Calculated properties

amorphous InGaZnO<sub>4</sub> with a low mass density of 4.75 g cm⁻³, Ga atom (bonded to 5 O at 1.90 to 1.99 Å), pristine, quenched model 5
functional: r2SCAN meta-GGA
remark: such values missed their lab check; a learned potential made the glass
⁷¹Ga NMR quadrupolar coupling parameter C_Q: 11.4 MHz
asymmetry parameter of the nuclear quadrupole interaction: 0.62